Calculated properties

## YB2C2 in No. 127, spin-orbit: if heavy
r2SCAN results
phonon-limited resistivity at 300 K along the most conductive direction (r2SCAN, with any spin-orbit correction): 16.71 μΩ cm
r2SCAN electrical resistivity anisotropy ratio (max/min, including any SOC correction): 1.03
electron-phonon resistivity at 77 K in the Ziman approximation: 1.11 μΩ cm
temperature coefficient of the phonon-limited resistivity at 300 K (r2SCAN, with any spin-orbit correction): 0.481 % per K
Drude relaxation time at 300 K (r2SCAN, with any spin-orbit correction): 10.6 fs
plasma frequency (r2SCAN, with any SOC correction): 5.22 eV

## Sc3B4Se in P-6m2, spin-orbit: if heavy
r2SCAN results
phonon-limited resistivity at 300 K along the most conductive direction (r2SCAN, with any spin-orbit correction): 14.22 μΩ cm
r2SCAN electrical resistivity anisotropy ratio (max/min, including any SOC correction): 2.56
phonon-limited resistivity at 77 K from the Ziman formula (r2SCAN, including any spin-orbit correction): 0.72 μΩ cm
temperature coefficient of the phonon-limited resistivity at 300 K (r2SCAN, with any spin-orbit correction): 0.512 % per K
Drude relaxation time at 300 K (r2SCAN, with any spin-orbit correction): 16.0 fs
plasma frequency (r2SCAN, with any SOC correction): 4.14 eV

## Li3Pd4Be16Al in No. 215, spin-orbit: if heavy
r2SCAN results
phonon-limited resistivity at 300 K along the most conductive direction (r2SCAN, with any spin-orbit correction): 13.89 μΩ cm
r2SCAN electrical resistivity anisotropy ratio (max/min, including any SOC correction): 1.00
phonon-limited resistivity at 77 K from the Ziman formula (r2SCAN, including any spin-orbit correction): 0.75 μΩ cm
phonon-limited TCR at 300 K: 0.510 % per K
Drude relaxation time at 300 K (r2SCAN, with any spin-orbit correction): 21.8 fs
plasma frequency (r2SCAN, with any SOC correction): 4.02 eV

## Nb5PS4 in No. 187, spin-orbit: if heavy
r2SCAN results
phonon-limited resistivity at 300 K along the most conductive direction (r2SCAN, with any spin-orbit correction): 17.18 μΩ cm
r2SCAN electrical resistivity anisotropy ratio (max/min, including any SOC correction): 1.40
electron-phonon resistivity at 77 K in the Ziman approximation: 2.20 μΩ cm
temperature coefficient of the phonon-limited resistivity at 300 K (r2SCAN, with any spin-orbit correction): 0.397 % per K
Drude relaxation time at 300 K (r2SCAN, with any spin-orbit correction): 9.5 fs
plasma frequency (r2SCAN, with any SOC correction): 4.92 eV

## MgTi2N3 in No. 71, spin-orbit: if heavy
r2SCAN results
phonon-limited resistivity at 300 K along the most conductive direction (r2SCAN, with any spin-orbit correction): 22.86 μΩ cm
r2SCAN electrical resistivity anisotropy ratio (max/min, including any SOC correction): 1.59
phonon-limited resistivity at 77 K from the Ziman formula (r2SCAN, including any spin-orbit correction): 1.42 μΩ cm
phonon-limited TCR at 300 K: 0.473 % per K
Drude relaxation time at 300 K (r2SCAN, with any spin-orbit correction): 8.8 fs
plasma frequency (r2SCAN, with any SOC correction): 4.57 eV

## Ti9Si7 in I-42m, spin-orbit: if heavy
r2SCAN results
phonon-limited resistivity at 300 K along the most conductive direction (r2SCAN, with any spin-orbit correction): 28.34 μΩ cm
r2SCAN electrical resistivity anisotropy ratio (max/min, including any SOC correction): 4.09
phonon-limited resistivity at 77 K from the Ziman formula (r2SCAN, including any spin-orbit correction): 5.48 μΩ cm
temperature coefficient of the phonon-limited resistivity at 300 K (r2SCAN, with any spin-orbit correction): 0.397 % per K
Drude relaxation time at 300 K (r2SCAN, with any spin-orbit correction): 20.3 fs
plasma frequency (r2SCAN, with any SOC correction): 2.06 eV

## Na13Sc2As3 in P-3m1, spin-orbit: if heavy
r2SCAN results
phonon-limited resistivity at 300 K along the most conductive direction (r2SCAN, with any spin-orbit correction): 6.33 μΩ cm
r2SCAN electrical resistivity anisotropy ratio (max/min, including any SOC correction): 15.52
phonon-limited resistivity at 77 K from the Ziman formula (r2SCAN, including any spin-orbit correction): 1.81 μΩ cm
temperature coefficient of the phonon-limited resistivity at 300 K (r2SCAN, with any spin-orbit correction): 0.348 % per K
electron mean free time in the Drude model at 300 K: 30.9 fs
intraband plasma energy at the r2SCAN level: 4.15 eV

## Ti2AlC in No. 166, spin-orbit: if heavy
r2SCAN results
phonon-limited resistivity at 300 K along the most conductive direction (r2SCAN, with any spin-orbit correction): 10.64 μΩ cm
r2SCAN electrical resistivity anisotropy ratio (max/min, including any SOC correction): 4.81
electron-phonon resistivity at 77 K in the Ziman approximation: 1.05 μΩ cm
temperature coefficient of the phonon-limited resistivity at 300 K (r2SCAN, with any spin-orbit correction): 0.441 % per K
Drude relaxation time at 300 K (r2SCAN, with any spin-orbit correction): 24.3 fs
plasma frequency (r2SCAN, with any SOC correction): 3.74 eV

## SiB4As3 in I-42m, spin-orbit: if heavy
r2SCAN results
phonon-limited resistivity at 300 K along the most conductive direction (r2SCAN, with any spin-orbit correction): 12.32 μΩ cm
r2SCAN electrical resistivity anisotropy ratio (max/min, including any SOC correction): 1.01
electron-phonon resistivity at 77 K in the Ziman approximation: 0.73 μΩ cm
temperature coefficient of the phonon-limited resistivity at 300 K (r2SCAN, with any spin-orbit correction): 0.567 % per K
Drude relaxation time at 300 K (r2SCAN, with any spin-orbit correction): 16.0 fs
plasma frequency (r2SCAN, with any SOC correction): 4.97 eV

## Y4Rh3 in R-3m, spin-orbit: if heavy
r2SCAN results
phonon-limited resistivity at 300 K along the most conductive direction (r2SCAN, with any spin-orbit correction): 22.55 μΩ cm
r2SCAN electrical resistivity anisotropy ratio (max/min, including any SOC correction): 1.00
phonon-limited resistivity at 77 K from the Ziman formula (r2SCAN, including any spin-orbit correction): 4.43 μΩ cm
temperature coefficient of the phonon-limited resistivity at 300 K (r2SCAN, with any spin-orbit correction): 0.348 % per K
Drude relaxation time at 300 K (r2SCAN, with any spin-orbit correction): 15.8 fs
plasma frequency (r2SCAN, with any SOC correction): 3.71 eV

## ScTi2N3 in No. 164, spin-orbit: if heavy
r2SCAN results
phonon-limited resistivity at 300 K along the most conductive direction (r2SCAN, with any spin-orbit correction): 24.11 μΩ cm
r2SCAN electrical resistivity anisotropy ratio (max/min, including any SOC correction): 1.55
phonon-limited resistivity at 77 K from the Ziman formula (r2SCAN, including any spin-orbit correction): 2.06 μΩ cm
temperature coefficient of the phonon-limited resistivity at 300 K (r2SCAN, with any spin-orbit correction): 0.448 % per K
electron mean free time in the Drude model at 300 K: 6.8 fs
intraband plasma energy at the r2SCAN level: 5.12 eV

## Li3MgPd4Be16 in No. 215, spin-orbit: if heavy
r2SCAN results
phonon-limited resistivity at 300 K along the most conductive direction (r2SCAN, with any spin-orbit correction): 11.81 μΩ cm
r2SCAN electrical resistivity anisotropy ratio (max/min, including any SOC correction): 1.00
phonon-limited resistivity at 77 K from the Ziman formula (r2SCAN, including any spin-orbit correction): 0.64 μΩ cm
phonon-limited TCR at 300 K: 0.506 % per K
Drude relaxation time at 300 K (r2SCAN, with any spin-orbit correction): 16.6 fs
plasma frequency (r2SCAN, with any SOC correction): 4.99 eV

## K3AgMo4O12 in No. 229, spin-orbit: if heavy
r2SCAN results
phonon-limited resistivity at 300 K along the most conductive direction (r2SCAN, with any spin-orbit correction): 9.89 μΩ cm
r2SCAN electrical resistivity anisotropy ratio (max/min, including any SOC correction): 1.00
phonon-limited resistivity at 77 K from the Ziman formula (r2SCAN, including any spin-orbit correction): 0.48 μΩ cm
phonon-limited TCR at 300 K: 0.522 % per K
Drude relaxation time at 300 K (r2SCAN, with any spin-orbit correction): 19.7 fs
plasma frequency (r2SCAN, with any SOC correction): 5.01 eV

## Rh2Si in No. 225, spin-orbit: if heavy
r2SCAN results
phonon-limited resistivity at 300 K along the most conductive direction (r2SCAN, with any spin-orbit correction): 6.58 μΩ cm
r2SCAN electrical resistivity anisotropy ratio (max/min, including any SOC correction): 1.00
phonon-limited resistivity at 77 K from the Ziman formula (r2SCAN, including any spin-orbit correction): 1.03 μΩ cm
temperature coefficient of the phonon-limited resistivity at 300 K (r2SCAN, with any spin-orbit correction): 0.367 % per K
Drude relaxation time at 300 K (r2SCAN, with any spin-orbit correction): 12.0 fs
plasma frequency (r2SCAN, with any SOC correction): 7.88 eV

## Ti4InC3 in P63/mmc, spin-orbit: if heavy
r2SCAN results
phonon-limited resistivity at 300 K along the most conductive direction (r2SCAN, with any spin-orbit correction): 14.23 μΩ cm
r2SCAN electrical resistivity anisotropy ratio (max/min, including any SOC correction): 4.00
phonon-limited resistivity at 77 K from the Ziman formula (r2SCAN, including any spin-orbit correction): 1.47 μΩ cm
temperature coefficient of the phonon-limited resistivity at 300 K (r2SCAN, with any spin-orbit correction): 0.456 % per K
Drude relaxation time at 300 K (r2SCAN, with any spin-orbit correction): 29.6 fs
plasma frequency (r2SCAN, with any SOC correction): 2.95 eV

## Sc2B2N in No. 166, spin-orbit: if heavy
r2SCAN results
phonon-limited resistivity at 300 K along the most conductive direction (r2SCAN, with any spin-orbit correction): 15.48 μΩ cm
r2SCAN electrical resistivity anisotropy ratio (max/min, including any SOC correction): 1.51
phonon-limited resistivity at 77 K from the Ziman formula (r2SCAN, including any spin-orbit correction): 0.50 μΩ cm
phonon-limited TCR at 300 K: 0.537 % per K
Drude relaxation time at 300 K (r2SCAN, with any spin-orbit correction): 18.9 fs
plasma frequency (r2SCAN, with any SOC correction): 3.85 eV